Calculated properties

According to PBEsol, the solute Mn on the (110) surface of W (Im-3m) (unreconstructed, with the step along [1-11], on the vicinal (5 4 -1) surface with terraces 11.6 Å wide, one Mn per 8.2 Å of step, with Mn attached to the step as an adatom) has a height above the unrelaxed step edge of -0.25 Å, an offset from the unrelaxed step edge towards the lower terrace of 2.41 Å and a shortest Mn-W distance of 2.50 Å.

At the r²SCAN+rVV10 level, ZrO2 (Pca2₁) doped with Ti at 12.5% of the cation sublattice ((111) film at +2% biaxial strain, one quasi-random Zr28Ti4O64 cell, uniform polarization reversal with oxygen crossing the cation planes, through Pbcm) (remark: the polar phase is strongly distorted) shows a mean travel of the anions relative to the cations of 0.879 Å and an effective charge of an anion over its travel of -2.04 e.